DFT results

With PBEsol, we obtain for Pb2HfSnO6 [#123] (remark: doubtful) a harmonic average of the effective mass of holes over crystal directions of 1.622 mₑ. With PBE, we obtain for rh-In2O3 (+1.5% uniaxial strain along [0001]) (remark: doubtful) a harmonic average of the effective mass of holes over crystal directions of 1.615 mₑ. With LDA, we obtain for Rb4HgP2 [R-3m] (on the lattice of K4HgP2) a harmonic average of the effective mass of holes over crystal directions of 1.367 mₑ. With vdW-DF2, we obtain for LuIn2GaO6 [#146] (remark: doubtful) a harmonic average of the effective mass of holes over crystal directions of 2.432 mₑ. Calculations on SrAl2ZrO6 [P4/mmm] (at 2 GPa) with PBE yield a harmonic average of the effective mass of holes over crystal directions of 0.793 mₑ. Calculations on InAlO3 [R3c] (+4.5% biaxial strain in the (0001) plane) with PBE (remark: doubtful) yield a harmonic average of the effective mass of holes over crystal directions of 2.333 mₑ. Calculations on MgCd3Zn4O8 [#6] (+0.75% uniaxial strain along [001]) with PBE yield a harmonic average of the effective mass of holes over crystal directions of 0.343 mₑ. With LDA, we obtain for BAl3P2As2 [#156] a harmonic average of the effective mass of holes over crystal directions of 0.291 mₑ. Calculations on Mg6HgTe7 [#160] with r2SCAN+D3(BJ) yield a harmonic average of the effective mass of holes over crystal directions of 0.293 mₑ. With BLYP, we obtain for Mg2TiGeO6 [#146] a harmonic average of the effective mass of holes over crystal directions of 1.661 mₑ. Calculations on SrCa3Zn2As4 [#38] with r2SCAN yield a harmonic average of the effective mass of holes over crystal directions of 0.378 mₑ. With PBE, we obtain for cubic LaAlO3 [#221] (+2% uniaxial strain along [110]) (remark: doubtful) a harmonic average of the effective mass of holes over crystal directions of 0.933 mₑ. Calculations on InGa3O6 [#8] with PBEsol (remark: doubtful) yield a harmonic average of the effective mass of holes over crystal directions of 1.396 mₑ. With PBEsol, we obtain for Li3Bi [#225] (at 2 GPa) a harmonic average of the effective mass of holes over crystal directions of 0.212 mₑ. With LDA, we obtain for Pb2SnTiO6 [#25] (+0.8% biaxial strain in the (001) plane) (remark: doubtful) a harmonic average of the effective mass of holes over crystal directions of 0.628 mₑ. With optB88-vdW, we obtain for Li2GeMoO6 [#148] (at 8 GPa) a harmonic average of the effective mass of holes over crystal directions of 1.867 mₑ. Calculations on Sr2AlNbO6 [#123] with PBEsol+U (remark: doubtful) yield a harmonic average of the effective mass of holes over crystal directions of 1.510 mₑ. Calculations on SnSiO4 [#3] with BLYP yield a harmonic average of the effective mass of holes over crystal directions of 5.092 mₑ. With PBE+U, we obtain for CuSbOSe [#160] a harmonic average of the effective mass of holes over crystal directions of 0.414 mₑ. Calculations on NaLiTaNbO6 [#146] (+1% uniaxial strain along [1-100], other dimensions held) with PBE (remark: doubtful) yield a harmonic average of the effective mass of holes over crystal directions of 3.229 mₑ. Calculations on Na5LiS6 [#38] (+2.4% biaxial strain in the (010) plane) with PBEsol yield a harmonic average of the effective mass of holes over crystal directions of 0.950 mₑ, a strain energy per atom of 4.111 meV per atom and a mean in-plane stress (negative in compression) of 1.410 GPa. Calculations on 2H-SiC [#186] with PBE yield a harmonic average of the effective mass of holes over crystal directions of 0.713 mₑ. When SiC (α, hexagonal, P63mc) is measured, the hole mass is 1 m_e. Calculations on stannite-type CuZn2GaS4 (+2% uniaxial strain along [001]) with PBEsol yield a harmonic average of the effective mass of holes over crystal directions of 0.396 mₑ. Calculations on AuGaCl4 [#12] with LDA (remark: doubtful) yield a harmonic average of the effective mass of holes over crystal directions of 3.094 mₑ. Calculations on Cd4SeTe3 [Pmm2] (-1.5% biaxial strain in the (100) plane) with r2SCAN+rVV10 yield a harmonic average of the effective mass of holes over crystal directions of 0.219 mₑ. With PBEsol, we obtain for ScPb2NbO6 [#25] (-1.6% uniaxial strain along [010]) a harmonic average of the effective mass of holes over crystal directions of 0.523 mₑ, a strain energy per atom of 1.970 meV per atom and a σ_uniaxial (tensile > 0) of -2.746 GPa. Calculations on SnBeS2 [#187] with PW91 yield a harmonic average of the effective mass of holes over crystal directions of 1.264 mₑ. Calculations on Ba3Ga3Si2VO14 [#150] with LDA (remark: doubtful) yield a harmonic average of the effective mass of holes over crystal directions of 2.750 mₑ. Calculations on defect chalcopyrite CdAl2S4 (at 6 GPa) with TASK yield a harmonic average of the effective mass of holes over crystal directions of 0.583 mₑ. With rev-vdW-DF2, we obtain for a 2D slab of Ge2SeTe a harmonic average of the effective mass of holes over crystal directions of 0.125 mₑ. Calculations on Zn2SnGeO6 [#146] (+0.75% biaxial strain in the (0001) plane) with PBE (remark: doubtful) yield a harmonic average of the effective mass of holes over crystal directions of 2.657 mₑ. Calculations on SnSi5C6 [#156] (-2.4% biaxial strain in the (0001) plane) with GFN1-xTB (tight binding) yield a harmonic average of the effective mass of holes over crystal directions of 1.178 mₑ, a strain energy per atom of 21.47 meV per atom and a mean in-plane stress (negative in compression) of -12.82 GPa.